- LaGa2 in P6/mmm, (0001) surface, ending in La over 2 Ga and, on the other side, ending in 2 Ga over La: DFT (r2SCAN) avg. surface energy γs 1.40 J/m2, average tensile surface stress (τ11 + τ22)/2 -0.1 N/m
- silver indium sulfide AgInS2 in Pna2_1, terbium dopant on a silver site, in the growth environment that most promotes this defect: r²SCAN with HSE06 band edges (remark: further charges may be stable) defect formation energy at mid-gap 1.11 eV